InGaZnO4 in the amorphous phase, In atom (with a share of the trapped electrons; neighbours O at 2.11, 2.15 and 2.18 Å; nearest metal In at 2.84 Å; 1.31 Å from the defect) at an O vacancy (charge 0; the missing O was bonded to 3 In and 1 Zn; nearest metals In at 1.3 Å, In at 2.1 Å, Zn at 2.2 Å, In at 2.9 Å and Ga at 3.0 Å) by r2SCAN (remark: a learned potential made the glass) -> number of s electrons gained within the atom's sphere on introducing the defect 0.17
Ga2O3 in the amorphous phase, Ga atom (with a share of the trapped electrons; neighbours O at 1.88, 1.88 and 1.94 Å; nearest metal Ga at 2.46 Å; 1.31 Å from the defect) at an O vacancy holding one H (charge -1; as H on metal; the missing O was bonded to 3 Ga; nearest metals Ga at 1.3 Å, Ga at 1.8 Å, Ga at 2.5 Å, Ga at 3.0 Å and Ga at 3.1 Å) by r2SCAN (remark: a learned potential made the glass; metals trap two of the electrons, and in HSE06 such forms are almost never as stable as charge +1) -> number of s electrons gained within the atom's sphere on introducing the defect 0.13
amorphous oxide with a metal composition of In:Ga:Zn = 3:1:2, In atom (with a share of the trapped electrons; neighbours O at 2.10, 2.12, 2.13 and 2.42 Å; nearest metal In at 2.67 Å; 2.7 Å from the defect) at interstitial H (charge -1; as a hydroxyl; nearest metals Zn at 2.5 Å, Ga at 2.6 Å, Zn at 2.6 Å, Zn at 2.6 Å and In at 2.7 Å) by r2SCAN (remark: a learned potential made the glass; it may ionize in a larger cell; metals trap two of the electrons, and in HSE06 such forms are almost never as stable as charge +1; includes a lasting rearrangement of the glass) -> number of s electrons gained within the atom's sphere on introducing the defect 0.12
amorphous oxide with a metal composition of In:Ga:Zn = 1:3:2, Zn atom (with a share of the trapped electrons; neighbours O at 1.97 and 2.02 Å; nearest metal In at 2.72 Å; 1.66 Å from the defect) at an O vacancy (charge 0; the missing O was bonded to 1 In, 1 Ga and 1 Zn; nearest metals Zn at 1.7 Å, In at 2.0 Å, Ga at 2.6 Å, Zn at 3.2 Å and Ga at 3.6 Å) by r2SCAN (remark: a learned potential made the glass) -> number of s electrons gained within the atom's sphere on introducing the defect 0.09